Calculated properties

r²SCAN shifted to the HSE06 gap gives La₂Al₂GeS₈ (space group #36) an E_onset (direct absorption, α = 1/μm) of 3.32 eV, a computed absorption edge offset above Eg of 0.51 eV, an E_onset (direct absorption, α = 10/μm) of 4.01 eV, an optical absorption coefficient for vertical transitions at a wavelength of 589 nm of 0.00 per μm and a η_max of an ideal 0.5 μm thick solar cell (direct transitions only) of 2.1 %.
r²SCAN+rVV10 predicts that CaSc2Te4 (space group Cmcm) has a mean atomic volume of 29.6 Å³ per atom.
r2SCAN predicts that WAlSi (space group #153) has a ħω_p of 3.17 eV, a Fermi-surface rms average of vF of 3.28 ×10⁵ m/s, a figure of merit ρ0λ of 18.0 ×10⁻¹⁶ Ω m², a smallest intraband plasma frequency of 2.58 eV, a largest principal plasma frequency of 4.10 eV and a ρ0λ along the best axis of 12.0 ×10⁻¹⁶ Ω m².
r2SCAN gives LiCoGe (space group #129) an ε2^inter(3 eV) of 11 and an ε2^inter(5 eV) of 7.7.
r2SCAN gives Ba₂Zn₃Ga₄Ge (space group #115) an ε′(633 nm) of -2.4 and an imaginary relative permittivity (2nk) at 633 nm of 22.
r2SCAN predicts that Y₃CoSi₃ (space group #12) has a bulk resistivity times mean free path along the axis where the product is largest of 75.9 ×10⁻¹⁶ Ω m².
GW (G0W0 from r²SCAN) predicts that Ca₅VO₆ (space group #12) has a computed smallest valence-to-conduction band separation at the same k-point of 3.30 eV, a computed fundamental gap including spin–orbit effects of 3.27 eV, a renormalisation factor Z at the valence-band maximum of 0.68 and a Z(CBM) of 0.79.
r2SCAN predicts that Sc₃Au₂Sn₃ (space group #189) has a principal EFG component Vzz at the Sc site of 2.25 ×10²¹ V/m², an electric field gradient asymmetry η at the scandium nucleus of 0.16, a size of the Sc NMR quadrupolar coupling CQ of 12.0 MHz, a highest zero-field quadrupole resonance frequency of the Sc nuclei of 2.56 MHz, a principal EFG component Vzz at the Sn site of -10.0 ×10²¹ V/m² and an electric field gradient asymmetry η at the tin nucleus of 0.31.